Simulation summary

Within ωB97M-V//r²SCAN+rVV10, the reaction SiH2(g) + H* → SiH3* (insertion in a surface bond) at a surface Si atom at a step's edge on H-covered 4H-SiC(000-1) with bilayer steps (2.62 nm² cell) (remark: not checked against measurements; a structure isn't fully relaxed) is found to have an energy of adsorption before reaction, with negative values for bound states of -0.97 eV and a reaction energy from separated reactants to product of -2.33 eV.

Within r²SCAN+rVV10, the reaction H2(g) + F* → H* + HF(g) (exchange with a surface group; the two bonds swap partners) at a surface Si atom on Si(001) surface with a 2×1 surface unit cell and F termination (2.36 nm² cell) (remark: not checked against measurements) is found to have an energy of adsorption before reaction, with negative values for bound states of -0.07 eV, a reaction energy ΔE, separated reactants → separated products of 0.93 eV, a product-complex energy relative to the separated reactants (products adsorbed, not yet desorbed) of 0.54 eV and an energy needed to release the adsorbed product into the gas phase of 0.40 eV.

The reaction H2O → OH* + H* (dissociative adsorption) on bare α-quartz SiO2(0001), closed by siloxane bridges (1.44 nm² cell) was studied in r²SCAN+rVV10 (remark: not checked against measurements), where its energy change on reactant adsorption (adsorbed minus separated) equals -0.21 eV and its reaction energy (from the separated reactants to the product, at the best site found) equals 1.48 eV.

The etch step *TiF + HF(g) → *TiF-F + H (on 1 O) (HF splitting its H-F bond; once the site has reacted with 1 HF) on pristine (101) facet of anatase TiO2 (1.16 nm² cell) was studied in RPBE//r²SCAN+rVV10 (remark: not checked against measurements), where its energy of adsorption before the reaction step (negative if bound) equals -0.22 eV and its reaction energy relative to the separated reactants equals 0.36 eV.